## slab model of the orthorhombic Pca21 HfO2 (101) surface (free-standing, 8 cation layers), polar c axis, 2 O replaced with F (2 F per O) on each face of a 36 Å² surface cell
r2SCAN+rVV10 results
remark: not checked against measurements; it may have no barrier to the lower form; only metastable
polar displacement in the middle of the film as a fraction of the bulk value, along the bulk displacement direction: 49 %
mid-film cation–anion polar displacement (in-plane magnitude): 0.142 Å
cation off-centring towards the positive face, measured relative to the anions at the film centre: 0.061 Å

## slab model of the orthorhombic Pca21 ZrO2 (111) surface (free-standing, 5 cation layers), polar axis ∥ c, double-sided H2O adsorption at 4 per 46 Å² per face
r2SCAN+rVV10 results
remark: not checked against measurements
polar displacement in the middle of the film as a fraction of the bulk value, along the bulk displacement direction: 71 %
mid-film cation–anion polar displacement (in-plane magnitude): 0.209 Å
cation off-centring towards the positive face, measured relative to the anions at the film centre: 0.063 Å